Calculated properties

wurtzite magnesium telluride, +1.6% biaxial strain in the (11-20) plane by HSE06@PBE -> calculated band-gap energy 3.0 eV [expt.: unstrained MgTe (β, wurtzite, P63mc): band gap 3.49 eV (direct)]
barium titanium lead oxide (Ba2TiPbO6) (space group Amm2, no. 38), -4.5% uniaxial strain along [100], other dimensions held by DFT (PBEsol) -> mean distance to the closest neighbouring atom 2.087 Å, distance from titanium to the closest atom in its first coordination shell 1.821 Å, maximum first-shell Ti–neighbour separation r_max 1.857 Å